First-principles data

crystal; symmetry; case; theory; remark; result
Sr2YSbO6; P21/c; (010) surface, 11.7 Å film; r2SCAN+SOC; doubtful: it includes the strain energy of another functional's geometry; surface energy 1.39 J/m²
TaW2MoS8; P1, #1; neutral vacancy on the S sublattice (VS) (site 6 of 8), 24-atom cell, from the pure elements; optB88-vdW; doubtful: it includes the strain energy of another functional's geometry; ΔE_f 3.11 eV